Simulation summary

We ran DFT (r2SCAN) on KGdP₄O₁₂ (C2/c) (at a temperature of 300 K) and found that its lattice contribution to the thermal conductivity is 1.2 W m-1 K-1, its κL (isotopically pure) is 1.2 W m-1 K-1, its lattice thermal conductivity of a polycrystal with 100 nm grains is 1.1 W m-1 K-1, its thermal diffusivity due to phonons is 0.60 mm²/s, its constant-volume heat capacity is 2.02 MJ/(m³ K) and its heat-capacity-weighted phonon–phonon linewidth in per cent of frequency is 4.3.
We ran DFT (r2SCAN) on CaAu₂(SO₄)₄ (C2/m) (at a temperature of 300 K) and found that its lattice contribution to the thermal conductivity is 2.5 W m-1 K-1, its κL (isotopically pure) is 2.5 W m-1 K-1, its lattice thermal conductivity of a polycrystal with 100 nm grains is 2.1 W m-1 K-1, its thermal diffusivity due to phonons is 1.3 mm²/s, its constant-volume heat capacity is 1.86 MJ/(m³ K) and its heat-capacity-weighted phonon–phonon linewidth in per cent of frequency is 2.2.
When CuScS₂ (P3m1) (at a temperature of 600 K) is calculated with DFT (r2SCAN), the κ_lat (a axis) is 2.3 W m-1 K-1, the κL,b is 2.3 W m-1 K-1 and the lattice part of the thermal conductivity along c is 1.6 W m-1 K-1.
We ran DFT (r2SCAN) on SrCa₂WO₆ (R3) (at a temperature of 300 K) and found that its κ_lat (a axis) is 3.8 W m-1 K-1, its κL,b is 3.8 W m-1 K-1 and its lattice part of the thermal conductivity along c is 3.3 W m-1 K-1.
We ran DFT (r2SCAN) on SrSnSi₃O₉ (P-6c2) (at a temperature of 600 K) and found that its lattice contribution to the thermal conductivity is 2.2 W m-1 K-1, its κL (isotopically pure) is 2.2 W m-1 K-1, its lattice thermal conductivity of a polycrystal with 100 nm grains is 1.8 W m-1 K-1, its thermal diffusivity due to phonons is 0.82 mm²/s, its constant-volume heat capacity is 2.68 MJ/(m³ K) and its heat-capacity-weighted phonon–phonon linewidth in per cent of frequency is 3.5.
When Ba₄Mn₃O₁₀ (Cmce) (at a temperature of 600 K) is calculated with r²SCAN+U, the κ_lat (a axis) is 2.1 W m-1 K-1, the κL,b is 1.3 W m-1 K-1 and the lattice part of the thermal conductivity along c is 1.8 W m-1 K-1.
We ran DFT (r2SCAN) on NaTlO₂ (R-3m) (at a temperature of 300 K) and found that its κ_lat (a axis) is 6.6 W m-1 K-1, its κL,b is 6.6 W m-1 K-1 and its lattice part of the thermal conductivity along c is 3.9 W m-1 K-1.
When Ba₃Cu₃Sc₄O₁₂ (I4/mcm) (at a temperature of 600 K) is calculated with DFT (r2SCAN), the κ_lat (a axis) is 1.4 W m-1 K-1, the κL,b is 1.4 W m-1 K-1 and the lattice part of the thermal conductivity along c is 1.8 W m-1 K-1.
We ran DFT (r2SCAN) on YAlIrO₆ (P-31c) (at a temperature of 600 K) and found that its κ_lat (a axis) is 4.6 W m-1 K-1, its κL,b is 4.6 W m-1 K-1 and its lattice part of the thermal conductivity along c is 3.5 W m-1 K-1.
We ran r²SCAN+U on MgNiO₂ (P4/mmm) (at a temperature of 300 K) and found that its κ_lat (a axis) is 45 W m-1 K-1, its κL,b is 45 W m-1 K-1 and its lattice part of the thermal conductivity along c is 43 W m-1 K-1.
We ran r²SCAN+U on MnFeGaO₄ (Imma) (at a temperature of 300 K) and found that its lattice contribution to the thermal conductivity is 16 W m-1 K-1, its κL (isotopically pure) is 16 W m-1 K-1, its lattice thermal conductivity of a polycrystal with 100 nm grains is 7.4 W m-1 K-1, its thermal diffusivity due to phonons is 5.3 mm²/s, its constant-volume heat capacity is 2.94 MJ/(m³ K) and its heat-capacity-weighted phonon–phonon linewidth in per cent of frequency is 2.0.
When Ba3CuPtO6 (C2/c) (at 300 K) is calculated with DFT (r2SCAN), the lattice contribution to the thermal conductivity is 4.7 W m-1 K-1, the κL (isotopically pure) is 4.7 W m-1 K-1, the lattice thermal conductivity of a polycrystal with 100 nm grains is 3.3 W m-1 K-1, the thermal diffusivity due to phonons is 2.1 mm²/s, the constant-volume heat capacity is 2.22 MJ/(m³ K) and the heat-capacity-weighted phonon–phonon linewidth in per cent of frequency is 1.7.
When Cs₅Nb₂S₄Cl₉ (Immm) (at a temperature of 300 K) is calculated with r²SCAN+rVV10, the lattice contribution to the thermal conductivity is 0.66 W m-1 K-1, the κL (isotopically pure) is 0.66 W m-1 K-1, the lattice thermal conductivity of a polycrystal with 100 nm grains is 0.54 W m-1 K-1, the thermal diffusivity due to phonons is 0.51 mm²/s, the constant-volume heat capacity is 1.28 MJ/(m³ K) and the heat-capacity-weighted phonon–phonon linewidth in per cent of frequency is 3.9.
When Ca₂NiTe₄O₁₀Cl₂ (P-1) (at a temperature of 300 K) is calculated with r²SCAN+U, the κ_lat (a axis) is 1.7 W m-1 K-1, the κL,b is 1.4 W m-1 K-1 and the lattice part of the thermal conductivity along c is 1.6 W m-1 K-1.
We ran DFT (r2SCAN) on ullmannite-type IrSbSe (at a temperature of 600 K) and found that its lattice contribution to the thermal conductivity is 7.7 W m-1 K-1, its κL (isotopically pure) is 7.8 W m-1 K-1, its lattice thermal conductivity of a polycrystal with 100 nm grains is 4.7 W m-1 K-1, its thermal diffusivity due to phonons is 3.8 mm²/s, its constant-volume heat capacity is 2.03 MJ/(m³ K) and its heat-capacity-weighted phonon–phonon linewidth in per cent of frequency is 0.59.
We ran DFT (r2SCAN) on M′-NdTaO₄ (at a temperature of 300 K) and found that its κ_lat (a axis) is 7.6 W m-1 K-1, its κL,b is 5.8 W m-1 K-1 and its lattice part of the thermal conductivity along c is 7.8 W m-1 K-1.